Calculated properties

- asymmetric 54.0° grain boundary (-2 -11 8)/(-4 -1 2) (Σ63) in fcc Cu: PBEsol + Landauer transport (remark: the same calculation in r2SCAN missed its lab check) resistance-area product 0.187 fΩ m², 1 − T̄ for electrons incident from the (-2 -11 8) grain (T̄ = mean transmission probability) 18.2 %, 1 − T̄ for electrons incident from the (-4 -1 2) grain (T̄ = mean transmission probability) 17.3 %, area-normalised Landauer conductance, G/A 0.9501 ×10¹⁵ S/m²
- the bcc W(001) / 14.9 O atoms per nm² / bcc W(001) junction, listed from the bottom up, close-packed rows parallel: PBEsol+SOC + Landauer transport (remark: the same calculation in r2SCAN missed its lab check on sharp joins of pure metals; an idealized interface) resistance-area product 4.05 fΩ m², average probability of electron reflection 76.8 %, area-normalised Landauer conductance, G/A 0.1899 ×10¹⁵ S/m²
- asymmetric 35.4° grain boundary (1 -4 1)/(-11 -4 5) (Σ27) in CsCl-type RuAl: LAK + Landauer transport (remark: the same calculation in r2SCAN missed its lab check on pure metals' clean boundaries; a form of nearly equal energy has another resistance) resistance-area product 1.77 fΩ m², 1 − T̄ for electrons incident from the (1 -4 1) grain (T̄ = mean transmission probability) 69.6 %, 1 − T̄ for electrons incident from the (-11 -4 5) grain (T̄ = mean transmission probability) 70.7 %, area-normalised Landauer conductance, G/A 0.3959 ×10¹⁵ S/m²
- the (338)[1-10] symmetric tilt grain boundary in C11b MoSi2: LAK + Landauer transport (remark: the same calculation in r2SCAN missed its lab check on pure metals' clean boundaries; sensitive to the cell, as the crystal has few channels) resistance-area product 5.52 fΩ m², average probability of electron reflection 39.6 %, area-normalised Landauer conductance, G/A 0.07167 ×10¹⁵ S/m²
- hcp Ru(10-10) / 6.9 O atoms nm⁻² / hcp Ru(10-10), layers listed bottom to top, close-packed directions aligned: LAK + Landauer transport (remark: the same calculation in r2SCAN missed its lab check on sharp joins of pure metals; an idealized interface) resistance-area product 0.715 fΩ m², average probability of electron reflection 50.3 %, area-normalised Landauer conductance, G/A 0.7041 ×10¹⁵ S/m²
- the bcc W(110) / D022 Al3Nb(112) junction, listed from the bottom up, matched at 12:3 surface cells, strained by up to 1%, close-packed rows parallel: PBEsol+SOC + Landauer transport (remark: the same calculation in r2SCAN missed its lab check on sharp joins of pure metals; an idealized interface; sensitive to the cell, as the crystal has few channels) resistance-area product 10.5 fΩ m², electron reflection coefficient R (mean), bottom W side incidence 91.9 %, R̄ for electrons incident from the upper Al3Nb 38.7 %, area-normalised Landauer conductance, G/A 0.06241 ×10¹⁵ S/m²
- Co substituting for Si at the asymmetric 61.9° grain boundary (1 -5 5)/(-7 -1 1) (Σ17) in fluorite CoSi2, most stable configuration found, antisite areal density 7.93 nm⁻²: r2SCAN + Landauer transport (remark: this method missed its lab check on pure metals' clean boundaries; a lower structure may exist; without spin, though a magnetic state lies lower; may not be converged) resistance-area product 3.40 fΩ m², 1 − T̄ for electrons incident from the (1 -5 5) grain (T̄ = mean transmission probability) 73.2 %, 1 − T̄ for electrons incident from the (-7 -1 1) grain (T̄ = mean transmission probability) 72.9 %, area-normalised Landauer conductance, G/A 0.2146 ×10¹⁵ S/m²
- [1-10] symmetric tilt grain boundary Σ17(223) of fcc rhodium: PBEsol + Landauer transport (remark: the same calculation in r2SCAN missed its lab check) resistance-area product 0.374 fΩ m², average probability of electron reflection 45.5 %, area-normalised Landauer conductance, G/A 1.219 ×10¹⁵ S/m²
- symmetric tilt grain boundary in hcp Re with tilt axis [1-210] and grain boundary plane (10-12): PBEsol + Landauer transport (remark: the same calculation in r2SCAN missed its lab check) resistance-area product 0.600 fΩ m², average probability of electron reflection 44.8 %, area-normalised Landauer conductance, G/A 0.7460 ×10¹⁵ S/m²
- fcc Ir Σ3 [1-10] ATGB with (11 11 -1)/(115) planes: r2SCAN + Landauer transport (remark: this method missed its lab check; may include another fault beside the boundary) resistance-area product 0.329 fΩ m², 1 − T̄ for electrons incident from the (11 11 -1) grain (T̄ = mean transmission probability) 39.5 %, 1 − T̄ for electrons incident from the (115) grain (T̄ = mean transmission probability) 40.4 %, area-normalised Landauer conductance, G/A 1.213 ×10¹⁵ S/m²
- FCC Cu (111)/BCC Nb (110) (4 atomic layers)/FCC Cu (111) stack, bottom-to-top order, 14:10:14 commensurate interface supercell (surface cells per layer), max. strain 2.1%, layer-to-layer twist of close-packed rows 9°, then 9°, top and bottom electrodes aligned: PBEsol + Landauer transport (remark: the same calculation in r2SCAN missed its lab check on sharp joins of pure metals; an idealized interface) resistance-area product 1.00 fΩ m², average probability of electron reflection 52.8 %, area-normalised Landauer conductance, G/A 0.5268 ×10¹⁵ S/m²
- junction of two C11b MoSi2(110) leads separated by 7 atomic planes of N-terminated NaCl-type TaN(111), films in order from the bottom, supercell of 3/7/3 surface cells, strained ≤ 3.3% to match, close-packed rows of each film at 19° then 19° to those of the film below: r2SCAN + Landauer transport (remark: this method missed its lab check on sharp joins of pure metals; an idealized interface; sensitive to the cell, as the crystal has few channels) resistance-area product 50.5 fΩ m², average probability of electron reflection 85.3 %, area-normalised Landauer conductance, G/A 0.01689 ×10¹⁵ S/m²
- NiAl (CsCl structure) Σ3 (22-1)/(001)[1-10] ATGB: r2SCAN + Landauer transport (remark: this method missed its lab check on pure metals' clean boundaries) resistance-area product 0.736 fΩ m², 1 − T̄ for electrons incident from the (22-1) grain (T̄ = mean transmission probability) 45.0 %, 1 − T̄ for electrons incident from the (001) grain (T̄ = mean transmission probability) 40.8 %, area-normalised Landauer conductance, G/A 0.5830 ×10¹⁵ S/m²
- hcp Ru(0001) / R-3m CaSi2(11-20) junction, bottom-to-top order, 32:3 surface-cell match, maximum strain 1.1%, 16° twist between close-packed rows of successive crystals: r2SCAN + Landauer transport (remark: this method missed its lab check on sharp joins of pure metals; an idealized interface; sensitive to the cell, as the crystal has few channels; a lower structure may exist) resistance-area product 4.66 fΩ m², electron reflection coefficient R (mean), bottom Ru side incidence 92.1 %, R̄ for electrons incident from the upper CaSi2 30.4 %, area-normalised Landauer conductance, G/A 0.1316 ×10¹⁵ S/m²
- asymmetric 44.4° grain boundary (1 -11 5)/(-1 -1 1) (Σ21) in bcc Mo: LAK + Landauer transport (remark: the same calculation in r2SCAN missed its lab check; a form of nearly equal energy has another resistance) resistance-area product 0.854 fΩ m², 1 − T̄ for electrons incident from the (1 -11 5) grain (T̄ = mean transmission probability) 50.0 %, 1 − T̄ for electrons incident from the (-1 -1 1) grain (T̄ = mean transmission probability) 49.7 %, area-normalised Landauer conductance, G/A 0.5839 ×10¹⁵ S/m²
- the asymmetric 50.1° grain boundary (2 -3 0)/(-2 8 -7) (Σ39) in fcc Al: r2SCAN + Landauer transport (remark: this method missed its lab check; a lower structure may exist) resistance-area product 0.421 fΩ m², 1 − T̄ for electrons incident from the (2 -3 0) grain (T̄ = mean transmission probability) 36.5 %, 1 − T̄ for electrons incident from the (-2 8 -7) grain (T̄ = mean transmission probability) 36.7 %, area-normalised Landauer conductance, G/A 0.8707 ×10¹⁵ S/m²
- Al-terminated θ-CuAl2(110) / 4 atomic planes of rock-salt TiN(001) / Al-terminated θ-CuAl2(110) junction, films in order from the bottom, supercell of 5/12/5 surface cells, strained ≤ 2.8% to match, close-packed rows of each film at 16° then 16° to those of the film below: LAK + Landauer transport (remark: the same calculation in r2SCAN missed its lab check on sharp joins of pure metals; an idealized interface; may not be converged; a lower structure may exist) resistance-area product 3.19 fΩ m², average probability of electron reflection 73.7 %, area-normalised Landauer conductance, G/A 0.2307 ×10¹⁵ S/m²
- the Al-terminated θ-CuAl2(110) / 11.5 N atoms per nm² / Al2-terminated θ-CuAl2(110) junction, listed from the bottom up, close-packed rows parallel: PBEsol + Landauer transport (remark: the same calculation in r2SCAN missed its lab check on sharp joins of pure metals; an idealized interface) resistance-area product 5.08 fΩ m², average probability of electron reflection 82.4 %, area-normalised Landauer conductance, G/A 0.1624 ×10¹⁵ S/m²
- Σ13 (431)[-111] symmetric tilt grain boundary in CsCl-type RhAl: PBEsol + Landauer transport (remark: the same calculation in r2SCAN missed its lab check on pure metals' clean boundaries) resistance-area product 5.11 fΩ m², average probability of electron reflection 68.7 %, area-normalised Landauer conductance, G/A 0.1344 ×10¹⁵ S/m²
- fcc-Cu(111)/P63/mmc-Al3Ir(11-20) interface, stacking listed from the bottom, 21:2 coincidence supercell, up to 2.6% strain, close-packed rows aligned: LAK + Landauer transport (remark: the same calculation in r2SCAN missed its lab check on sharp joins of pure metals; an idealized interface) resistance-area product 4.82 fΩ m², electron reflection coefficient R (mean), bottom Cu side incidence 87.7 %, R̄ for electrons incident from the upper Al3Ir 44.4 %, area-normalised Landauer conductance, G/A 0.1370 ×10¹⁵ S/m²
- the Σ33 (118)[1-10] symmetric tilt grain boundary in bcc Nb: PBEsol + Landauer transport (remark: the same calculation in r2SCAN missed its lab check) resistance-area product 0.582 fΩ m², average probability of electron reflection 53.2 %, area-normalised Landauer conductance, G/A 0.9142 ×10¹⁵ S/m²
- fcc Cu(111) / bcc Mo(110) junction, mean of 3 small samples, listed from the bottom up, matched at 10:8 surface cells, strained by up to 0.9%, each crystal's close-packed rows turned from the last one's by 6°, with about 25% of the atoms exchanged at random between the two interfacial planes: r2SCAN + Landauer transport (remark: this method missed its lab check on sharp joins of pure metals; the mixing is imposed, and needn't be stable) resistance-area product 1.13 fΩ m²
- Σ27 (115)[1-10] symmetric tilt grain boundary in rock-salt TiN: r2SCAN + Landauer transport (remark: this method missed its lab check on pure metals' clean boundaries; may not be converged) resistance-area product 2.22 fΩ m², average probability of electron reflection 72.4 %, area-normalised Landauer conductance, G/A 0.3261 ×10¹⁵ S/m²
- the hcp Re(0001) / hcp Ru(0001) junction, listed from the bottom up, strained by up to 1%, close-packed rows parallel: r2SCAN + Landauer transport (remark: this method missed its lab check; an idealized interface; may not be converged) resistance-area product 0.445 fΩ m², electron reflection coefficient R (mean), bottom Re side incidence 40.0 %, 1 − T̄ for electrons incident from the upper Ru (T̄ = mean transmission probability) 43.3 %, area-normalised Landauer conductance, G/A 0.9357 ×10¹⁵ S/m²